Task: estimate the r2SCAN with spin–orbit coupling result for mobile electrons in orthorhombic N6 W1 Zr3 (Cmc2₁).
Answer: S (900 K, doping 1e+18 cm⁻³) -727 uV/K, S (900 K, doping 1e+19 cm⁻³) -529 uV/K, S (900 K, doping 1e+20 cm⁻³) -333 uV/K and S (900 K, doping 1e+21 cm⁻³) -152 uV/K

Q: What does HSE06 with spin–orbit coupling give for valence-band holes in monoclinic As2 Mg1 O8 Zn2 (P2₁/c)?
A: The S (900 K, doping 1e+18 cm⁻³) is 824 uV/K, the S (900 K, doping 1e+19 cm⁻³) is 626 uV/K, the S (900 K, doping 1e+20 cm⁻³) is 427 uV/K and the S (900 K, doping 1e+21 cm⁻³) is 226 uV/K.

Task: estimate the r2SCAN with spin–orbit coupling result for mobile electrons in orthorhombic Au1 Cs1 S1 (Cmcm).
Answer: S (900 K, doping 1e+18 cm⁻³) -597 uV/K, S (900 K, doping 1e+19 cm⁻³) -400 uV/K, S (900 K, doping 1e+20 cm⁻³) -213 uV/K and S (900 K, doping 1e+21 cm⁻³) -102 uV/K

Task: estimate the HSE06 with spin–orbit coupling result for mobile electrons in Al1 Sb1.
Answer: S (900 K, doping 1e+18 cm⁻³) -687 uV/K, S (900 K, doping 1e+19 cm⁻³) -490 uV/K, S (900 K, doping 1e+20 cm⁻³) -297 uV/K and S (900 K, doping 1e+21 cm⁻³) -142 uV/K